Calculated properties

RbMgAsBrCl5 [P1] by DFT-LDA (remark: doubtful) -> hole mass (harmonic mean over directions) 7.285 m_e
Pb2CdSnSe4 [R-3m] by AM05 -> hole mass (harmonic mean over directions) 0.208 m_e
CdMg<sub>4</sub>S<sub>2</sub>Se<sub>3</sub> [#160] by r2SCAN-L -> hole mass (harmonic mean over directions) 0.670 m_e
Cd<sub>2</sub>Rb<sub>2</sub>SnTe<sub>4</sub> [#12] by r2SCAN meta-GGA (remark: doubtful) -> hole mass (harmonic mean over directions) 0.719 m_e
Ge<sub>2</sub>Se<sub>3</sub>Sn<sub>2</sub>Te [#6] by r2SCAN meta-GGA -> hole mass (harmonic mean over directions) 0.365 m_e
Ca<sub>2</sub>ClFH<sub>4</sub>Rb<sub>2</sub> [#139] by DFT-LDA -> hole mass (harmonic mean over directions) 0.641 m_e
Rb2PdF3Cl [Amm2] by r2SCAN+D3(BJ)-ATM (remark: doubtful) -> hole mass (harmonic mean over directions) 2.107 m_e
AuBiW2O8 [P-1] by vdW-DF-C09 (remark: doubtful) -> hole mass (harmonic mean over directions) 2.317 m_e
AgAuLi<sub>2</sub>S<sub>4</sub>Ti [#23] by DFT (PBEsol) -> hole mass (harmonic mean over directions) 0.663 m_e, shear modulus (Hill average) 16.90 GPa, Young's modulus (Hill average) 43.85 GPa, highest zone-centre vibration of the computed cell 414.3 cm⁻¹, Poisson's ratio (Hill average) 0.297, longitudinal speed of sound in a polycrystal 3.589 km/s
CuCNSe [R3m] by DFT-LDA -> hole mass (harmonic mean over directions) 0.435 m_e
CoPS [#31] by TM (remark: doubtful: the gap is so narrow that the bands may be inverted) -> hole mass (harmonic mean over directions) 0.371 m_e
CaClI [#12] by HSE06+D3(BJ) (remark: doubtful) -> hole mass (harmonic mean over directions) 1.121 m_e